{"compound": "Sc4CoZn3", "space_group": "P4/mmm", "method": "r2SCAN", "ρ [g/cm^3]": 5.08, "E_hull (compound itself excluded from the hull) [meV per atom]": 3, "cohesive energy (E_coh) [eV atom⁻¹]": 3.55, "DOS at EF [per eV per atom]": 0.59}
{"compound": "rhombohedral ZnHfF6", "space_group": "R-3", "method": "r2SCAN+rVV10", "ρ [g/cm^3]": 5.58, "E_hull (compound itself excluded from the hull) [meV per atom]": 29, "cohesive energy (E_coh) [eV atom⁻¹]": 5.24}
{"compound": "orthorhombic LaGaO3", "method": "r2SCAN", "ρ [g/cm^3]": 7.18, "E_hull (compound itself excluded from the hull) [meV per atom]": -15, "cohesive energy (E_coh) [eV atom⁻¹]": 6.00, "experiment": "density = 7.208 g/cm³ (perovskite, from unit-cell volume)"}
{"compound": "rhombohedral YInSe3", "space_group": "R3m", "method": "r2SCAN", "ρ [g/cm^3]": 4.96, "E_hull (compound itself excluded from the hull) [meV per atom]": 24, "cohesive energy (E_coh) [eV atom⁻¹]": 4.24}
{"compound": "ZrB", "space_group": "R-3m", "method": "r2SCAN", "ρ [g/cm^3]": 6.09, "E_hull (compound itself excluded from the hull) [meV per atom]": 35, "cohesive energy (E_coh) [eV atom⁻¹]": 6.70, "DOS at EF [per eV per atom]": 0.30, "experiment": "ZrB (NaCl type, Fm-3m): density = 6.5 g/cm³"}
{"compound": "Mg3Ag2", "space_group": "R-3m", "method": "r2SCAN", "ρ [g/cm^3]": 5.14, "E_hull (compound itself excluded from the hull) [meV per atom]": 14, "cohesive energy (E_coh) [eV atom⁻¹]": 2.34, "DOS at EF [per eV per atom]": 0.27}
{"compound": "monoclinic Fe3CrV4O16", "space_group": "P2/m", "method": "r2SCAN+U", "ρ [g/cm^3]": 3.97, "E_hull (compound itself excluded from the hull) [meV per atom]": 4}
{"compound": "dhcp La", "space_group": "P63/mmc", "system": "no spin", "method": "r2SCAN+rVV10", "ρ [g/cm^3]": 6.40, "cohesive energy (E_coh) [eV atom⁻¹]": 4.23, "DOS at EF [per eV per atom]": 1.532, "experiment": "La (P63/mmc): cohesive energy = 431 kJ/mol, or 4.467 eV per atom (atomisation enthalpy); La (hexagonal, P63/mmc): density = 6.145 g/cm³ (293 K)"}
{"compound": "orthorhombic CaB2C6", "space_group": "Fmm2", "method": "r2SCAN", "ρ [g/cm^3]": 2.17, "E_hull (compound itself excluded from the hull) [meV per atom]": 42, "cohesive energy (E_coh) [eV atom⁻¹]": 6.89}
{"compound": "tetragonal WMnPt6", "space_group": "P4/mmm", "method": "r2SCAN", "ρ [g/cm^3]": 19.26, "E_hull (compound itself excluded from the hull) [meV per atom]": 56, "cohesive energy (E_coh) [eV atom⁻¹]": 6.01, "DOS at EF [per eV per atom]": 0.56}
{"compound": "HgIn4As4Se", "space_group": "R3m", "method": "r2SCAN+rVV10", "ρ [g/cm^3]": 6.08, "E_hull (compound itself excluded from the hull) [meV per atom]": 10, "cohesive energy (E_coh) [eV atom⁻¹]": 2.96}
{"compound": "monoclinic LaRhGe", "space_group": "P21/c", "method": "r2SCAN", "ρ [g/cm^3]": 7.95, "E_hull (compound itself excluded from the hull) [meV per atom]": -1, "cohesive energy (E_coh) [eV atom⁻¹]": 5.40, "DOS at EF [per eV per atom]": 0.27}
{"compound": "cubic CuAl7", "space_group": "Fm-3m", "method": "r2SCAN", "ρ [g/cm^3]": 3.43, "E_hull (compound itself excluded from the hull) [meV per atom]": 67, "cohesive energy (E_coh) [eV atom⁻¹]": 3.64, "DOS at EF [per eV per atom]": 0.32}
{"compound": "orthorhombic La4Rh3Si", "space_group": "Pmm2", "method": "r2SCAN", "ρ [g/cm^3]": 7.59, "E_hull (compound itself excluded from the hull) [meV per atom]": 58, "cohesive energy (E_coh) [eV atom⁻¹]": 5.36, "DOS at EF [per eV per atom]": 0.59}
{"compound": "TaTeS", "space_group": "P21/m", "method": "r2SCAN+D4", "ρ [g/cm^3]": 7.93, "E_hull (compound itself excluded from the hull) [meV per atom]": 55, "DOS at EF [per eV per atom]": 0.40}
{"compound": "cubic Zr6Ta6Be", "space_group": "Fd-3m", "system": "ISPIN = 1", "method": "r2SCAN", "ρ [g/cm^3]": 10.34, "cohesive energy (E_coh) [eV atom⁻¹]": 6.53, "DOS at EF [per eV per atom]": 1.274}